Computed values

* rhombohedral perovskite LaAlO₃, (Si_Al + N_O) complex: HSE06 (remark: N_O–Si_Al(+5) may not be converged) pair binding energy (isolated defects minus complex) for N_O (q = +4) + Si_Al (q = +1) → (N_O-Si_Al) (q = +5) -0.22 eV
* ZnO, (Na_Zn + Ag_Zn) complex: HSE06 (remark: a level of Na_Zn may be missing) pair binding energy (isolated defects minus complex) for Ag_Zn (q = +1) + Na_Zn (q = -1) → (Ag_Zn-Na_Zn) (q = 0) 0.58 eV, pair binding energy (isolated defects minus complex) for Ag_Zn (q = 0) + Na_Zn (q = -1) → (Ag_Zn-Na_Zn) (q = -1) 0.21 eV, pair binding energy (isolated defects minus complex) for Ag_Zn (q = -1) + Na_Zn (q = -1) → (Ag_Zn-Na_Zn) (q = -2) -0.49 eV